First-principles data

Within AM05, tetragonal KCdSb (potassium cadmium antimonide) (space group P4/nmm, tetragonal) (+0.75% uniaxial deformation along [110]) is found to have a mean atomic volume of 32 Å³/atom.

trigonal ordered Cd0.75Hg0.25S (space group P3m1, trigonal) was studied in Stillinger-Weber (force field), where its mean atomic volume equals 25 Å³/atom.

trigonal ordered CdS0.5Te0.5 (space group P3m1, trigonal) (+0.5% uniaxial deformation along [11-20]) was studied in PBE+D3, where its mean atomic volume equals 30 Å³/atom.

trigonal SnPtTe4 (tin platinum telluride) (space group P-3m1, trigonal) was studied in optB88-vdW, where its mean atomic volume equals 30 Å³/atom.

tetragonal TaVS5 (tantalum vanadium sulfide) (space group I4mm, tetragonal) (external pressure of 4.5 GPa) was studied in PET-OMat-S (machine-learned potential), where its mean atomic volume equals 29 Å³/atom.

Within GGA-PBE, InAlSb2 (space group P-4m2) is found to have a mean atomic volume of 33 Å³/atom.

Nb2AlC MAX phase (space group P6_3/mmc, hexagonal) was studied in GGA-PBEsol, where its mean atomic volume equals 14 Å³/atom.

Within PET-OMat-S (machine-learned potential), tetragonal TaSiC2 (space group P-4m2, tetragonal) is found to have a mean atomic volume of 12 Å³/atom.